sinoite (Si2N2O), migration of the As interstitial, path: the lowest for long-range travel along one line, charge +1 by HSE06 (remark: a change of spin could lower the barrier; not checked against measurements) → E_m 0.70 eV
Au in Fm-3m, #225, vacancy-mediated Mo diffusion, occupying the Au lattice site, associated with a missing Au atom by RPBE on r2SCAN geometries (remark: not checked against measurements) → E_m (3D) 1.22 eV, energy of the highest solute–vacancy exchange transition state above the lowest-energy solute–vacancy pair 1.22 eV, vacancy–solute binding energy, positive for attraction 0.05 eV
diffusion of the pair of substitutional Sb and a vacancy on Si sites along the (211) twin boundary in C11b MoSi2 by PBEsol (remark: not checked against measurements) → ΔE_m ([1-20]) 2.19 eV, ΔE_m ([21-5]) 2.19 eV, lowest activation energy for migration along the boundary minus that in the bulk 1.22 eV
NbAl3 in I4/mmm, #139, vacancy-mediated Ni diffusion, occupying the Al lattice site, associated with a missing Al atom by optB86b-vdW on r2SCAN geometries (remark: not checked against measurements; activation energies built on it missed their lab check) → in-plane migration barrier, (001) plane 1.71 eV, upper bound on the 3D migration barrier 1.73 eV, energy of the highest solute–vacancy exchange transition state above the lowest-energy solute–vacancy pair 1.71 eV
alpha-quartz GeO2 in P3_121, #152, migration of the vanadium interstitial, path: the lowest for long-range travel along one line, charge +2 by HSE06 (remark: not checked against measurements) → E_m 0.32 eV
diffusion of the interstitial F in bulk CsCl-type RuAl by r2SCAN (remark: not checked against measurements) → migration energy barrier 0.12 eV
ScAl in Pm-3m, Na migration by the vacancy mechanism, on Al's site, paired with a vacancy of Al by RPBE on r2SCAN geometries (remark: not checked against measurements; the whole cell distorts, so it may depend on the cell's size; an upper bound; activation energies built on it missed their lab check) → E_m (3D) 2.54 eV, energy of the highest solute–vacancy exchange transition state above the lowest-energy solute–vacancy pair 1.14 eV
HfC in Fm-3m, Sc migration by the vacancy mechanism, on Hf's site, paired with a vacancy of Hf by r2SCAN (remark: not checked against measurements; a lower path may be missing; activation energies built on it missed their lab check) → E_m (3D) 5.59 eV, energy of the highest solute–vacancy exchange transition state above the lowest-energy solute–vacancy pair 5.54 eV
diffusion of the pair of substitutional Cl and a vacancy on Si sites along the (211) twin boundary in C11b WSi2 by RPBE (remark: not checked against measurements) → ΔE_m ([1-20]) 2.09 eV, ΔE_m ([21-5]) 2.09 eV, lowest activation energy for migration along the boundary minus that in the bulk 0.73 eV
diffusion of the pair of substitutional Mn and a vacancy on Ni sites in bulk CsCl-type NiAl by r2SCAN (remark: not checked against measurements) → migration energy barrier 2.85 eV
Mo3Al in Pm-3n, #223, vacancy-mediated Y diffusion, occupying the Mo lattice site, associated with a missing Mo atom by RPBE on r2SCAN geometries (remark: not checked against measurements; activation energies built on it missed their lab check) → migration barrier E_m (∥ [010]) 4.38 eV, upper bound on the 3D migration barrier 4.48 eV, energy of the highest solute–vacancy exchange transition state above the lowest-energy solute–vacancy pair 4.38 eV
Ni3Si in Pm-3m, Ga migration by the vacancy mechanism, on Ni's site, paired with a vacancy of Ni by r2SCAN (remark: not checked against measurements; an upper bound; activation energies built on it missed their lab check) → E_m (3D) 1.11 eV, energy of the highest solute–vacancy exchange transition state above the lowest-energy solute–vacancy pair 0.76 eV
RuTi in Pm-3m, Cd migration by the vacancy mechanism, on Ru's site, paired with a vacancy of Ru by PBEsol on r2SCAN geometries (remark: not checked against measurements; an upper bound; activation energies built on it missed their lab check) → E_m (3D) 3.99 eV, energy of the highest solute–vacancy exchange transition state above the lowest-energy solute–vacancy pair 1.58 eV
Os in P63/mmc, Pt migration by the vacancy mechanism, on Os's site, paired with a vacancy of Os by optB86b-vdW on r2SCAN geometries (remark: not checked against measurements) → in-plane migration barrier, (001) plane 3.11 eV, upper bound on the 3D migration barrier 3.29 eV, energy of the highest solute–vacancy exchange transition state above the lowest-energy solute–vacancy pair 2.41 eV, vacancy–solute binding energy, positive for attraction 0.39 eV
Ta4N5 in I4/m, #87, migration of the W interstitial by optB86b-vdW on r2SCAN geometries (remark: not checked against measurements) → migration barrier E_m (∥ [001]) 5.02 eV, upper bound on the 3D migration barrier 5.02 eV, transition-state solution energy of W, highest saddle, vs. elemental bulk W 7.47 eV
Ta4N3 in I4/mmm, #139, migration of the Mg interstitial, vacancy-ordered B1 superstructure by optB86b-vdW on r2SCAN geometries (remark: not checked against measurements) → in-plane migration barrier, (001) plane 2.57 eV, upper bound on the 3D migration barrier 3.04 eV, transition-state solution energy of Mg, highest saddle, vs. elemental bulk Mg 10.20 eV
TiAlN2 in I4_1/amd, #141, migration of the Pd interstitial, alloy with an ordered atomic arrangement by r2SCAN (remark: not checked against measurements) → migration barrier E_m (∥ [100]) 1.74 eV, E_m (3D) 1.92 eV, transition-state solution energy of Pd, highest saddle, vs. elemental bulk Pd 10.89 eV
Al3Sc in Pm-3m, #221, vacancy-mediated K diffusion, occupying the Al lattice site, associated with a missing Al atom by PBEsol on r2SCAN geometries (remark: not checked against measurements; activation energies built on it missed their lab check) → E_m (3D) 1.73 eV, energy of the highest solute–vacancy exchange transition state above the lowest-energy solute–vacancy pair 1.73 eV
RhSi in Pnma, #62, migration of the Ag interstitial, lattice parameters b < a < c by PBEsol on r2SCAN geometries (remark: not checked against measurements) → migration barrier E_m (∥ [010]) 0.74 eV, in-plane migration barrier, (100) plane 1.38 eV, E_m (3D) 1.62 eV, transition-state solution energy of Ag, highest saddle, vs. elemental bulk Ag 4.83 eV, true interstitial energy above the ground-state configuration on a host lattice site 0.74 eV, E_m for the direct interstitial mechanism, solute never residing on a host site 2.07 eV
Ta2AlC in P6_3/mmc, #194, vacancy-mediated Pt diffusion, occupying the Al lattice site, associated with a missing Al atom by optB86b-vdW on r2SCAN geometries (remark: not checked against measurements; activation energies built on it missed their lab check) → in-plane migration barrier, (001) plane 0.60 eV, energy of the highest solute–vacancy exchange transition state above the lowest-energy solute–vacancy pair 0.57 eV
Ni2Si in Pnma, #62, vacancy-mediated K diffusion, substitutional on the Ni site, paired with a Ni vacancy, b < a < c setting by PBEsol on r2SCAN geometries (remark: not checked against measurements; an upper bound; activation energies built on it missed their lab check) → migration barrier E_m (∥ [010]) 1.85 eV, upper bound on the 3D migration barrier 1.92 eV, energy of the highest solute–vacancy exchange transition state above the lowest-energy solute–vacancy pair 1.92 eV
HfSiO4 in I41/amd, Fe migration by the interstitial mechanism, path: the lowest for long-range travel along one line, charge +3 by HSE06 (remark: not checked against measurements) → E_m 0.38 eV, migration volume (positive if pressure raises the barrier) 1.0 Å3
diffusion of the Ti vacancy along the (113) twin boundary in C54 TiSi2, conventional cell with a the shortest and c the longest edge by r2SCAN (remark: not checked against measurements; may depend on the cell's width) → migration barrier in the plane, perpendicular to [1-10] 2.60 eV, lowest activation energy for migration along the boundary minus that in the bulk -1.29 eV, migration barrier in the easiest direction minus the bulk's, plus the segregation energy -2.89 eV
MoC in P-6m2, #187, migration of the vanadium interstitial by r2SCAN (remark: not checked against measurements) → in-plane migration barrier, (001) plane 1.75 eV, upper bound on the 3D migration barrier 2.85 eV, transition-state solution energy of V, highest saddle, vs. elemental bulk V 8.22 eV